{"compound": "AlCl adsorbed on the Ni(111) surface", "method": "rev-vdW-DF2", "remark": "this method missed its lab check", "chemisorption or physisorption energy (negative if bound) [eV]": -2.95, "E_f [reference phases: Al(s), HCl(g), H2(g)] [eV]": -2.56}
{"compound": "a-InGaZnO (In:Ga:Zn = 4:1:1)", "system": "O atom (bonded to 1 In, 2 Ga and 1 Zn; 3.03 Å from the defect) at an O vacancy (charge +2; the missing O was bonded to 1 In, 1 Ga and 2 Zn; nearest metals In at 2.3 Å, Zn at 2.4 Å, Zn at 2.5 Å, Ga at 3.1 Å and Zn at 3.2 Å)", "method": "r2SCAN", "remark": "not checked against measurements; a learned potential made the glass; includes a lasting rearrangement of the glass; without the cell's charged background, about 0.2 eV higher per unit of positive charge; with the core hole its sign may differ", "O 1s binding energy shift without final-state effects, relative to the O average in the defect-free film [eV]": 0.53, "O 1s BE shift (initial state only, same atom, defective minus pristine) [eV]": 0.16}
{"compound": "the gas-phase ligand exchange Co(CH2CHCH2)(CO)3 + SiH2Cl2 → CoCl(CO)3 + SiH2ClCH2CHCH2", "method": "ωB97X-D3(BJ)", "entropy of activation at 298 K and 1 bar relative to the separated reactants on the triplet path [J/(mol K)]": -139.9, "ΔZPVE from separated reactants to the transition state on the triplet PES [kJ/mol]": -8.5}
{"compound": "H-terminated Si0.5Ge0.5(100)-(2×1) with one H per dimer atom", "system": "reaction Si-H* + Ti(OiPr)4 → Si-Ti(OiPr)3* + iPrOH (ligand exchange on a hydrogen-ended surface), 1.22 nm² supercell", "method": "RPBE//r2SCAN+rVV10", "remark": "not checked against measurements; one random arrangement of the alloy", "adsorption energy before reaction (negative if bound) [eV]": 0.53, "E_rxn (separated products vs. separated reactants) [eV]": 0.98, "reaction energy from separated reactants to adsorbed products, before desorption [eV]": 1.73, "desorption energy of the gaseous product [eV]": -0.75}
{"compound": "clean anatase TiO2(101)", "system": "F atom (in F5Mo; bonded to Mo; F-Mo 1.81 Å; one of 2 alike) of reacted MoF6 (split into F5Mo (on O and Ti) and F (on Ti)), adsorbed at a surface density of 0.86 × 10¹⁴ per cm²", "method": "HSE06 ΔSCF on r2SCAN+rVV10 geometries", "remark": "not checked against measurements; other products may be lower; less sure, as electrons probably drifted into a level that the hole pulls down", "F 1s binding energy shift relative to F bonded to Mo in gas-phase MoF6 [eV]": -1.82}
{"compound": "bare W(110) slab", "system": "MoOCl4 adsorbed on a full inhibitor layer of butanethiol (bound by BuSH → C4H9* + S* + ½ H2; 2.7 per nm²), cell footprint 1.48 nm², gas pressure set to 10 Pa", "method": "transition-state theory on optB88-vdW//r2SCAN+rVV10", "remark": "not checked against measurements; the inhibitors move aside, over an unknown barrier; with estimated vibrations", "base-10 logarithm of the equilibrium fractional coverage of the intact adsorbate at 400 °C, without reactions": 0.0}
{"compound": "ScOsB2", "space_group": "Pnma, #62", "system": "r2SCAN-relaxed structure, b < a < c", "method": "r2SCAN + SOC", "specific Sharvin conductance, (001) plane [×10¹⁵ S/m²]": 0.174, "specific Sharvin conductance, (100) plane [×10¹⁵ S/m²]": 0.184, "specific Sharvin conductance, (010) plane [×10¹⁵ S/m²]": 0.188, "specific Sharvin conductance, (110) plane [×10¹⁵ S/m²]": 0.196, "specific Sharvin conductance, (101) plane [×10¹⁵ S/m²]": 0.182, "specific Sharvin conductance, (011) plane [×10¹⁵ S/m²]": 0.180}
{"compound": "1,3-butadiene adsorbed on hydroxylated α-Al2O3(0001), with 15.3 bridging OH per nm²", "system": "0.73 intact molecules per nm²", "method": "r2SCAN+rVV10", "remark": "not checked against measurements", "E_slab+ads − E_slab − E_ads,free [eV]": -0.48}